Simulation summary

With r²SCAN, we obtain for interstitial Br in TaW7 [Im-3m] a volume occupied by a single inserted Br atom of 27.3 Å3 and a ΔM_tot of the cell on adding one Br atom of 0.00 μB.
With r²SCAN, we obtain for interstitial Br in A15 Nb3Si [Pm-3n] a volume occupied by a single inserted Br atom of 26.8 Å3 and a ΔM_tot of the cell on adding one Br atom of 0.00 μB.